Computed values

Formula	Symmetry	Case	Theory	Remark	Result
InGaZnO4	P2/m, No. 10	iridium atom occupying a gallium lattice site (Ir_Ga), cation-ordered structure, total magnetic moment 1 μB for q = +1 and 2 μB for q = 0	r2SCAN	-	ΔQ (+1/0) 2.37 amu^½ Å; largest shift in atomic position between the relaxed +1 and 0 charge states 0.19 angstrom
Al_W defect 2.2 Å below the W(110) surface	-	-	rev-vdW-DF2	this method missed its lab check on pure metals	reaction energy ΔE for host + Al(s) → Al-substituted host + W(s) 0.21 eV; seg. energy (ref. like site at depth 4.4 Å, negative favors this site) 0.13 eV
bare RuO2(110) surface	-	H2 adsorbed, in-plane cell area 1.18 nm²	transition-state theory on r2SCAN+rVV10	r2SCAN+rVV10's magnetism here may be an artefact	Arrhenius activation energy of molecular desorption at 250 °C 0.38 eV; log10 of the prefactor of molecular desorption in s⁻¹ at 250 °C 15.1; log10[k_des,mol (s⁻¹)] at 150 °C 10.6; log10[k_des,mol (s⁻¹)] at 250 °C 11.4; log10[k_des,mol (s⁻¹)] at 350 °C 12.0; log10[k_des,mol (s⁻¹)] at 450 °C 12.4
oxidative addition Ru(C6H6)(g) + H2(g) → RuH2(C6H6)(g)	-	-	r2SCAN-D4//ωB97X-D3(BJ) (ωB97X-V for some structures)	the same calculation in ωB97M-V missed its lab check on transition metals' reaction enthalpies	enthalpy of reaction at 298 K -147.3 kJ/mol
asymmetric Σ9 [1-10] (11 11 -1)//(-1-11) tilt boundary in face-centered cubic copper	-	-	r2SCAN + Landauer transport	this method missed its lab check	resistance–area product (RA) 0.234 fΩ m²; mean electron reflection probability for incidence from the (11 11 -1) grain 23.0 %; mean electron reflection probability for incidence from the (-1-11) grain 19.2 %; area-normalised Landauer conductance, G/A 0.9020 ×10¹⁵ S/m²
hydroxylated α-cristobalite SiO2(101) (single silanols, 4.9 OH/nm²)	-	band of the Si-O stretch of OH bonded to Si (mixed with the motion of the slab's own bonds; the lower in wavenumber of 2 such; one mode per cell) at the reacting site after the step O-H* + Hf(MeCp)2Me(OMe) → O-Hf(MeCp)2(OMe)* + CH4, 1.6 nm² per periodic cell	PBEsol	such values missed their lab check in r2SCAN+rVV10; the product may have lower forms	vibrational frequency in the harmonic approximation 922 1/cm
amorphous HfO2 film with Pt(111) top and bottom electrodes	-	int. 2	PBEsol	one small model of the interface; the same calculation in HSE06 failed its lab check on electron barriers	barrier for holes between the metal Fermi level and the oxide valence band edge 1.36 eV
reaction Al(N(CH3)2)(dmap)* → Al(dmap)* + N(CH3)2* on Al/Ni-terminated NiAl(110)	-	dmap: 1-dimethylamino-2-propoxide	harmonic transition-state theory on optB88-vdW//rev-vdW-DF2	the same calculation in rev-vdW-DF2 missed its lab check on barriers	log₁₀ of the forward rate constant k_f (s⁻¹) at 200 °C 2.6; log₁₀ of the forward rate constant k_f (s⁻¹) at 300 °C 4.5; log₁₀ of the forward rate constant k_f (s⁻¹) at 400 °C 5.8; log10(k_rev/s⁻¹) at 300 °C, per site at unit coverages 11.4
Cl-terminated Si(100)-(2×1), one Cl per dimer atom	-	etch step (*Si)SiCl3 + *Si-Cl → *Si-*Si + SiCl4(g), where the two that stay were already bonded before the step (SiCl4 leaving, with a neighbour's Cl; once the site has reacted with 2 HCl), 1.18 nm² slab cell	transition-state theory on RPBE//r2SCAN+rVV10	r2SCAN+rVV10 missed its lab check on barriers; includes the strain of a crowded layer	log10 of the rate constant for crossing the barrier (in s⁻¹) at 25 °C 1.3; log10 of the rate constant for crossing the barrier (in s⁻¹) at 250 °C 6.6; log10 of the rate constant for crossing the barrier (in s⁻¹) at 600 °C 9.4
clean α-Al2O3(0001) surface	-	surface Al atom (bonded to 5 O; 1.5 Å below the adsorbate-free surface's top heavy atom) beside intact adsorbed BCl3, surface concentration Γ = 0.73 nm⁻²	r2SCAN+rVV10	at best metastable, as a reacted form is lower; a bond of the surface opens	minimum Al–O bond length 1.80 angstrom; Al-O bond length (max) 1.90 angstrom
w-AlN	-	gallium atom occupying an aluminum lattice site (Ga_Al), charge-neutral	HSE06	-	smallest eigenvalue of the on-site force-constant matrix of Ga 19.0 eV/Å²; middle eigenvalue of the on-site force-constant matrix of Ga 20.5 eV/Å²; on-site force constant of Ga along the stiffest direction 20.5 eV/Å²
β-Si3N4(0001) with 6.0 NH2 and 6.0 NH per nm²	-	etch step (*N)2SiF2 + HF(g) + iPrOH(g) → (*N)SiF3 + *NH + CH3(CH(CH3)(OH))(g) (HF breaking the Si-N back bond, with iPrOH as the proton's relay; once the site has reacted with 1 HF; the site also has a dative bond to *NH2), 1.50 nm² cell	RPBE//r2SCAN+rVV10	r2SCAN+rVV10 missed its lab check on barriers; a lower path may exist	E(TS) − E(separated reactants) 1.12 eV; E(TS) − E(adsorbed products) 0.80 eV